{"formula": "Ba3Mn3N5", "sg": "P-1", "xc": "HSE06 hybrid DFT", "computed band gap [eV]": 1.08}
{"formula": "monoclinic HgSO4·3H2O", "sg": "Cc, #9", "xc": "r2SCAN+rVV10", "computed band gap [eV]": 3.16}
{"formula": "monoclinic Cu5Cr2O2(PO4)4", "sg": "C2/m, #12", "xc": "r2SCAN+U", "computed band gap [eV]": 1.05}
{"formula": "CsTlV2O6", "sg": "C2/c", "xc": "r2SCAN meta-GGA", "computed band gap [eV]": 3.01}
{"formula": "triclinic C18H13BrS", "sg": "P-1, #2", "xc": "HSE06 hybrid DFT", "computed band gap [eV]": 3.40}
{"formula": "Cs2HgSiF6", "sg": "Fm-3m", "xc": "HSE06 hybrid DFT", "computed band gap [eV]": 5.61}
{"formula": "tetragonal Hf4FeCu", "sg": "P4/mmm, #123", "xc": "r2SCAN meta-GGA", "computed band gap [eV]": 0.00}
{"formula": "tetragonal RuRh2", "sg": "I4/mmm, #139", "xc": "HSE06 hybrid DFT", "computed band gap [eV]": 0.00}
{"formula": "9R-barium manganese trioxide", "xc": "HSE06 hybrid DFT", "computed band gap [eV]": 3.56}
{"formula": "Tl2MnBrCl3", "sg": "Immm", "xc": "HSE06 hybrid DFT", "computed band gap [eV]": 4.20}
{"formula": "orthorhombic TiAl (titanium monoaluminide)", "sg": "Cmcm, #63", "xc": "r2SCAN meta-GGA", "computed band gap [eV]": 0.00, "measured": "TiAl (phase not stated): band gap 0 eV (metallic, no gap)"}
{"formula": "monoclinic KPbSnBr5", "sg": "C2/c, #15", "xc": "r2SCAN+rVV10", "computed band gap [eV]": 2.74}
{"formula": "orthorhombic SrMgNi2In4", "sg": "Amm2, #38", "xc": "r2SCAN meta-GGA", "computed band gap [eV]": 0.00}
{"formula": "rhombohedral Ti2Mn3Ge", "sg": "R-3m, #166", "xc": "r2SCAN meta-GGA", "computed band gap [eV]": 0.00}
{"formula": "Ba3AlP3", "sg": "Cmce", "xc": "HSE06 hybrid DFT", "computed band gap [eV]": 1.32}
{"formula": "orthorhombic RbPbPS4", "sg": "P212121, #19", "xc": "HSE06 hybrid DFT", "computed band gap [eV]": 3.21}